{"compound": "NiAl(110) (clean surface)", "system": "Cl atom (bonded to Al and 2 Ni of the surface) of reacted GeCl4 (split into Cl3Ge (on Al and Ni) and Cl (on Al and Ni)), coverage 1.08 per nm²", "method": "r2SCAN ΔSCF on r2SCAN+rVV10 geometries", "remark": "not checked against measurements; other products may be lower", "Cl 2p3/2 CLS vs. Ge-bonded Cl in gas-phase GeCl₄ (WF of the adsorbate-free surface added) [eV]": -2.81, "Cl 2p3/2 CLS in the initial-state approximation, relative to Cl bonded to Ge in gas-phase GeCl₄, after addition of the adsorbate-free slab's work function [eV]": 0.22, "Cl 2p3/2 final-state shift (screening part only) vs. Ge-bonded Cl in GeCl₄(g), after adding the adsorbate-free surface work function [eV]": -3.03}